Computed values

1. W₂Nb [P-3m1, no. 164]: GGA-PBEsol cell parameter a 4.507 Å, cell parameter along the c axis 2.756 Å, density 15.78 g/cm³, average nearest-neighbor distance ⟨dNN⟩ 2.755 Å, min. internuclear distance 2.754 Å